First-principles data

compound	symmetry	case	functional	remark	result
BaGa2Se4	Cccm	-	r²SCAN+rVV10	-	mean phonon frequency (Ba) 81 cm-1; mean phonon frequency (Ga) 178 cm-1; mean phonon frequency (Se) 141 cm-1
AgRhS2	R-3m	electrons	HSE06 + SOC	-	Seebeck coefficient at 900 K (doping 1e+18 per cm³) -660 μV/K; Seebeck coefficient at 900 K (doping 1e+19 per cm³) -462 μV/K; Seebeck coefficient at 900 K (doping 1e+20 per cm³) -269 μV/K; Seebeck coefficient at 900 K (doping 1e+21 per cm³) -114 μV/K
InGaAl2O6	C2/c	absolute temperature 600 K	r2SCAN	-	frequency below which heat is carried (50%) 67 cm-1; frequency below which heat is carried (90%) 343 cm-1
AgAlGeO4	I-4	-	r2SCAN	-	mean phonon frequency (Ag) 77 cm-1; mean phonon frequency (Al) 472 cm-1; mean phonon frequency (Ge) 296 cm-1; mean phonon frequency (O) 478 cm-1
CaAu2	Imma	-	r2SCAN	-	highest phonon energy 26 meV
TaMnCoAl	F-43m	-	HSE06 + SOC	-	undoped Seebeck coefficient with scattering by density of states (900 K) 683 μV/K
ZnPdTeO6	P-31c	-	HSE06	-	electronic permittivity 5.21; refractive index 2.28; birefringence 0.440; reflectance below the gap 0.153; electronic polarisability 14.0 Å³ per formula unit
La3NiPd2Sn3	P-62m	-	r2SCAN	-	phonon energy below which half of the resistivity at 77 K lies 11 meV
Y4N2Te2S	C2/m	holes	r²SCAN + SOC	The undoped crystal's own electrons and holes change the coefficient by 10 μV/K or more up to 10¹⁸ per cm³ at 900 K, and the second set's often at heavier doping and lower temperature too. Those values hang on the gap, and on giving electrons and holes the same relaxation time. r2SCAN usually makes a gap too narrow. HSE06 gives these bands a gap of 1.51 eV	Seebeck coefficient at 300 K (doping 1e+18 per cm³) 478 μV/K; Seebeck coefficient at 300 K (doping 1e+19 per cm³) 285 μV/K; Seebeck coefficient at 300 K (doping 1e+20 per cm³) 116 μV/K; Seebeck coefficient at 300 K (doping 1e+21 per cm³) 40 μV/K
Sr3BiO3Cl3	Pnma	-	r2SCAN	-	rms displacement along one axis at 0 K (Sr) 0.044 Å; rms displacement along one axis at 0 K (Bi) 0.034 Å; rms displacement along one axis at 0 K (O) 0.060 Å; rms displacement along one axis at 0 K (Cl) 0.064 Å
wurtzite-derived Mg2SbN3	Cmc21	holes	r²SCAN + SOC	-	highest power factor over relaxation time (300 K) 10 ×10¹⁰ W/(m K² s); highest power factor over relaxation time (600 K) 29 ×10¹⁰ W/(m K² s); highest power factor over relaxation time (900 K) 39 ×10¹⁰ W/(m K² s)
BeCdSn2As4	I-4	absolute temperature 300 K	r²SCAN+rVV10	-	cubic forces at classical thermal displacements percent of harmonic 17; four phonon percent of heat carrying phonons scattering 14; tunnelling percent of conductivity 0.00
Sr3TaP3O	Pnma	absolute temperature 600 K	r²SCAN+rVV10	-	frequency below which heat is carried (50%) 39 cm-1; frequency below which heat is carried (90%) 77 cm-1
chalcopyrite ZnSiSb2	-	electrons	r²SCAN + SOC	The undoped crystal's own electrons and holes change the coefficient by 10 μV/K or more up to 10¹⁹ per cm³ at 900 K, and the second set's often at heavier doping and lower temperature too. Those values hang on the gap, and on giving electrons and holes the same relaxation time. r2SCAN usually makes a gap too narrow. HSE06 gives these bands a gap of 1.02 eV	highest power factor over relaxation time (300 K) 23 ×10¹⁰ W/(m K² s); highest power factor over relaxation time (600 K) 69 ×10¹⁰ W/(m K² s); highest power factor over relaxation time (900 K) 120 ×10¹⁰ W/(m K² s)
SrFeP2O7	P21/c	-	r²SCAN+U	-	formation energy -2.69 eV per atom
ZrNI	R-3m	-	r²SCAN + SOC	The undoped crystal's own electrons and holes change the coefficient by 10 μV/K or more up to 10¹⁸ per cm³ at 600 K and up to 10¹⁹ at 900 K, and the second set's often at heavier doping and lower temperature too. Those values hang on the gap, and on giving electrons and holes the same relaxation time. r2SCAN usually makes a gap too narrow. HSE06 gives these bands a gap of 1.07 eV	undoped carriers of each sign (300 K) 2.7e+14 per cm³; undoped carriers of each sign (600 K) 2.6e+17 per cm³; undoped carriers of each sign (900 K) 3.2e+18 per cm³